[DD-PBE0 on HSE06 geometries] wurtzite AlN (P63mc), Ni on Al's site, charge -2, spin 1/2, about Cs symmetry, nucleus: Al with 4 N at 1.82 to 1.91 Å, 3.17 Å from the atom with the most spin: quadrupole coupling eQVzz/h of ²⁷Al = -6.12 MHz, net spin on the atom (in its Voronoi cell) = 0.001 electrons
[r2SCAN on HSE06 geometries] θ-Al₂O₃, H-N pair (Hᵢ–N_O), charge -1, spin 1/2, on the O site with 3 Al at a mean 1.83 Å, about Cs symmetry, nucleus: Al with 4 O at 1.78 to 1.84 Å, 2.18 Å from the atom with the most spin, mean of 2 alike (remark: this charge is never the stable one): quadrupole coupling eQVzz/h of ²⁷Al = 3.44 MHz, net spin on the atom (in its Voronoi cell) = 0.132 electrons